Simulation summary

| crystal | system | method | remark | result |
|---|---|---|---|---|
| otherwise H-covered Si(110) | reaction Ge2H6(g) → Ge2H5* + H* (dissociative adsorption) at two top atoms that surface each other across a trough (bare Si and bare Si), 1.25 nm² cell | HSE06-D3(BJ)//r²SCAN+rVV10 | not checked against measurements | adsorption energy before reaction (negative if bound) -0.52 eV; reaction energy (from the separated reactants to the product) -2.86 eV |
| α-cristobalite SiO2(101) with 4.9 single silanols per nm² | reaction O-SiH(NMe2)2* + H2O2 → O-Si(NMe2)2(OH)* + H2O (oxidant's insertion; following O-H* + SiH(NMe2)3 → O-SiH(NMe2)2* + HNMe2; the grafted Si is bonded to one O of the surface), 1.63 nm² cell | HSE06-D3(BJ)//r²SCAN+rVV10 | not checked against measurements | adsorption energy before reaction (negative if bound) -0.68 eV; reaction energy (from the separated reactants to the separated products) -4.65 eV; reaction energy (from the separated reactants to the separated products, at the best site found) -4.75 eV; reaction energy (from the separated reactants to the adsorbed products, before desorption) -5.34 eV; desorption energy of the gaseous product 0.69 eV |
| hydrogen-passivated Si₀.₅Ge₀.₅(100)-2×1 surface with a single H bonded to every dimer atom | etch step (*Ge)(*GeH)(*Si)SiH + HF(g) → (*Ge)(*GeH)SiHF + *SiH (HF breaking the Si-Si back bond), Si site with initial bond lengths Si–H 1.49 Å, Si–Si 2.36 Å, Si–Ge 2.40 and 2.45 Å, cleavage of the 2.36 Å bond, 1.22 nm² surface cell | r²SCAN+rVV10 | not checked against measurements; one random arrangement of the alloy | adsorption energy before reaction (negative if bound) -0.24 eV; reaction energy (from the separated reactants to the product) -0.62 eV |